Calculated properties

Ni4Sb3As [No. 187]
functional: DFT (r2SCAN)
hyperbolic window width: 0.00 eV
⟨ε_2^inter⟩ (800–2500 nm): 35

Y2Se2S [No. 12]
functional: r2SCAN+rVV10
cell volume per atom: 28.1 A^3/atom

CsPbTa6Cl18 [No. 163]
functional: DFT (r2SCAN)
avg. Bader vol. (Cs): 40.6 Å3
avg. Bader vol. (Pb): 25.1 Å3
avg. Bader vol. (Ta): 13.7 Å3
avg. Bader vol. (Cl): 28.2 Å3

Sr5AuZn4 [No. 123]
functional: DFT (r2SCAN)
R at λ = 450 nm: 52 %
R at λ = 550 nm: 59 %
R at λ = 633 nm: 56 %
R at λ = 650 nm: 56 %

La2Pd3PtAs4 [No. 115]
functional: DFT (r2SCAN)
5d orbital population per La atom (occupied states): 2.1
mean energy of the filled lanthanum 5d states measured from the Fermi level: -2.89 eV
4f orbital population per La atom (occupied states): 0.2
mean energy of the filled lanthanum 4f states measured from the Fermi level: -2.02 eV
4d orbital population per Pd atom (occupied states): 9.2
mean energy of the filled palladium 4d states measured from the Fermi level: -3.75 eV

SrCuIn4 [No. 63]
functional: DFT (r2SCAN)
minimum Cu–In interatomic distance: 2.65 angstrom
first-neighbor distance r(In–In): 2.98 angstrom
minimum Sr–In interatomic distance: 3.33 angstrom

Cs2SrCeSe4 [No. 10]
functional: r2SCAN+rVV10
Sr-site V_zz: 3.03 ×10²¹ V/m²
EFG asymmetry parameter η at the Sr site: 0.49
magnitude of C_Q(Sr): 22.4 MHz
Sr NQR frequency ν_NQR (highest line): 3.65 MHz
Ce-site V_zz: 8.81 ×10²¹ V/m²
EFG asymmetry parameter η at the Ce site: 0.80

ScCu2P2 [No. 164]
functional: DFT (r2SCAN)
lightness (L*): 65
CIELAB a* (+ red, − green): 3
colour coordinate b*: 0.00
chroma C*: 3